| crystal | space group | case | theory | work function [eV] | expt. |
|---|---|---|---|---|---|
| PdSn | Pnma | (1 0 0) slab, d_slab = 6.1 Å | rev-vdW-DF2 | 4.34 | - |
| Pt2GeSi | - | (010) thin film, about 12 Å thick, orientation given in the ordered crystal's axes, with palladium in place of the outermost germanium | PBE | 4.76 | - |
| ditantalum silicide | I4/mcm | (1 0 1) slab, d_slab = 9.8 Å | WC | 4.07 | - |
| nickel disilicide | P-3m1 | (11-20) slab, d_slab = 7.1 Å | PBE | 4.35 | NiSi2 (Fm-3m): work function 5.03 eV |